Calculated properties

When YRhBi (No. 216) is calculated with r²SCAN, the 400–700 nm absorption cross section per volume of a sphere in water in the small-particle limit is 12 μm²/μm³ and the 700–1350 nm absorption cross section per volume of a sphere in water in the small-particle limit is 12 μm²/μm³.
We ran r²SCAN on ScMgCu10 (Pmmm) and found that its CIELAB lightness L* is 84, its CIELAB a* is 1, its b* (CIELAB color) is 4 and its chroma in the CIE L*a*b* colour space is 4.